Calculated properties

At the HSE06 level, TiVMn2S8 [#2] (remark: doubtful: it includes the strain energy of another functional's geometry) shows an energy of mixing from TiMnS4 and VMnS4 in the C2/m structure of -3.509 meV/atom.